CsRbIn2Sb2Te2 in P-1; r2SCAN+rVV10; density: 4.93 g/cm³; energy above competing phases: 43 meV/atom; cohesive energy: 2.85 eV/atom
Al3Zr11Cs2Sb2 in I4/mmm, #139; r2SCAN; density: 5.65 g/cm³; cohesive energy: 4.81 eV/atom; states at Fermi level: 0.792 per eV per atom
MoO(PO4) in Cc; r2SCAN+U; density: 3.96 g/cm³; energy above competing phases: 6 meV/atom [observed: MoO(PO4) (P4/n): density = 4.19 g/cm³ (single crystal, X-ray density, X-ray diffraction)]
Bi3AcK3RbS8 in R32, #155; r2SCAN+rVV10; density: 4.80 g/cm³; energy above competing phases: 15 meV/atom; cohesive energy: 3.73 eV/atom
Sr11Sb4Te5 in Cc; r2SCAN+rVV10; density: 4.77 g/cm³; energy above competing phases: 40 meV/atom; cohesive energy: 3.86 eV/atom
TcReV6 in I4/mmm, #139; r2SCAN; density: 9.13 g/cm³; cohesive energy: 5.52 eV/atom; states at Fermi level: 0.789 per eV per atom
CaSrCs2I6 in P2_1/c, #14; r2SCAN; density: 3.97 g/cm³; energy above competing phases: 8 meV/atom; cohesive energy: 3.15 eV/atom
Ir3RhGe4 in Pm, #6; r2SCAN; density: 12.98 g/cm³; energy above competing phases: 0 meV/atom; cohesive energy: 5.69 eV/atom; states at Fermi level: 0.49 per eV per atom
Ni3Hf2 in Cmcm, #63; r2SCAN; density: 12.15 g/cm³; energy above competing phases: 75 meV/atom; cohesive energy: 5.79 eV/atom; states at Fermi level: 0.48 per eV per atom
Zr6Tb6N11 in C2/m, #12; r2SCAN; density: 8.53 g/cm³; energy above competing phases: 24 meV/atom; states at Fermi level: 0.19 per eV per atom
Be4Ba4Ge19 in R3c, #161; r2SCAN; density: 5.54 g/cm³; cohesive energy: 3.86 eV/atom
Zr6MgO12 in R-3, #148; r2SCAN; density: 5.68 g/cm³; energy above competing phases: 66 meV/atom; cohesive energy: 7.19 eV/atom; states at Fermi level: 0.20 per eV per atom
IrRu2W in P4/mmm, #123; r2SCAN; density: 16.91 g/cm³; energy above competing phases: 63 meV/atom; cohesive energy: 7.10 eV/atom; states at Fermi level: 0.67 per eV per atom
Cu24BiAs7SeS31 in Cm, #8; r2SCANh; density: 4.69 g/cm³
TlRhO4H2 in C2/c, #15; r2SCAN+rVV10; density: 7.28 g/cm³; energy above competing phases: 38 meV/atom; cohesive energy: 3.99 eV/atom
TiAlBiPbO6 in P4/m, #83; PBEsol; density: 6.99 g/cm³; energy above competing phases: 72 meV/atom
NaGaSe2 in I-42d; r2SCAN; density: 3.94 g/cm³; energy above competing phases: -11 meV/atom; cohesive energy: 3.26 eV/atom
ScH2Br in P-6m2, #187; r2SCAN; density: 3.87 g/cm³; energy above competing phases: 13 meV/atom; cohesive energy: 3.55 eV/atom; states at Fermi level: 0.02 per eV per atom
BeCl2 in R3m, #160; r2SCAN+rVV10; density: 2.29 g/cm³; energy above competing phases: 248 meV/atom; cohesive energy: 3.63 eV/atom [observed: BeCl2 (phase not stated): cohesive energy = 3.66 eV per atom (heats of formation); BeCl2 (α' (metastable, orthorhombic body-centred, SiS2 type), Ibam): density = 1.899 g/cm³]
Mn2Sc in Cmcm, #63; r2SCAN; density: 5.12 g/cm³; energy above competing phases: 7 meV/atom; cohesive energy: 3.63 eV/atom; states at Fermi level: 0.76 per eV per atom
Co3Mo3N in Fd-3m, #227; r2SCAN; density: 9.52 g/cm³; cohesive energy: 5.27 eV/atom; states at Fermi level: 0.644 per eV per atom
AlNb3(PO4)6 in R3; r2SCAN; density: 3.09 g/cm³; energy above competing phases: -22 meV/atom; cohesive energy: 5.94 eV/atom
NiAs-type PtSb; r2SCAN; density: 12.59 g/cm³; cohesive energy: 4.54 eV/atom; states at Fermi level: 0.447 per eV per atom
Mo3AgO10 in Pnna, #52; r2SCAN+U; density: 3.24 g/cm³; energy above competing phases: 87 meV/atom
Cu2SrSi in P6_3/mmc, #194; r2SCAN; density: 5.16 g/cm³; energy above competing phases: 4 meV/atom; cohesive energy: 3.88 eV/atom; states at Fermi level: 0.34 per eV per atom
Ca7Pb2Ge7F48 in R3; r2SCAN; density: 3.53 g/cm³; energy above competing phases: 35 meV/atom; cohesive energy: 4.54 eV/atom
V9Hf7Si8 in P4mm, #99; r2SCAN; density: 8.62 g/cm³; energy above competing phases: 27 meV/atom; cohesive energy: 5.90 eV/atom; states at Fermi level: 0.45 per eV per atom
TlNi14Nb4Sb2 in I4/mmm, #139; r2SCAN; density: 8.97 g/cm³; energy above competing phases: 39 meV/atom; cohesive energy: 4.89 eV/atom; states at Fermi level: 0.41 per eV per atom
Hg10CuGdSe4S8 in P1, #1; r2SCAN+rVV10; density: 7.39 g/cm³; energy above competing phases: 89 meV/atom; cohesive energy: 2.52 eV/atom
Sc4Zr2Ti3Al19 in P4/mmm; r2SCAN; density: 3.54 g/cm³; energy above competing phases: 66 meV/atom; cohesive energy: 4.38 eV/atom; states at Fermi level: 0.36 per eV per atom
KF in F-43m, #216; r2SCAN; density: 1.91 g/cm³; cohesive energy: 3.65 eV/atom [observed: KF (Fm-3m): density = 2.528 g/cm³, cohesive energy = 3.77 eV per atom (enthalpy of atomisation)]
Ba3O2(O2) in P63/mmc; r2SCAN; density: 4.89 g/cm³; cohesive energy: 4.89 eV/atom